Simulation summary

Task: estimate the hybrid DFT (HSE06) result for interstitial H near the interface of monoclinic HfO2(001) on amorphous SiO2 (3.2 Å into the amorphous SiO2 from interface 2, bonded to 1 O at charge +1, bonded to 1 Si at charge -1) (remark: one site in one model; its depth differs with its charge; this method missed its lab check).
Answer: trap energy above the monoclinic HfO2 valence band, +1/-1 transition 4.68 eV, (+1/-1) charge transition level below the CBM of monoclinic HfO2 1.00 eV, E_t − E_v (+1/-1), a-SiO2 5.29 eV and (+1/-1) charge transition level below the CBM of amorphous SiO2 2.18 eV